DFT results

## Gd3Zn11 in Immm
DFT (PBE) results
theoretical VBM–CBM gap: 0.00 eV

## Sr2CoGa2O7 in P-421m
HSE06 hybrid DFT results
atomic volume: 14.7 Å^3/atom

## CaGdMg2 in Fm-3m
DFT (PBE) results
density ρ: 3.44 g/cm³
formation energy with respect to competing phases: 15 meV per atom
cohesive energy: 2.23 eV/atom
density of states at the Fermi level: 0.84 per eV per atom

## MoP3S2 in P-3m1
r2SCAN+rVV10 results
net magnetic moment μ: 0.00 μ_B/atom

## monoclinic indium monoselenide in C2/m
HSE06 hybrid DFT results
theoretical lowest direct bandgap: 1.71 eV
experiment: InSe (rhombohedral, R3m): smallest direct gap 1.35 eV

## LiCuTiBr6 in P1
HSE06 hybrid DFT results
theoretical lowest direct bandgap: 1.95 eV

## PbCuF7 in Imma
DFT (PBE) results
net magnetic moment μ: 0.00 μ_B/atom

## Cs2AlTaO5 in P4/nmm
r2SCAN meta-GGA results
ΔEf: -2.64 eV/atom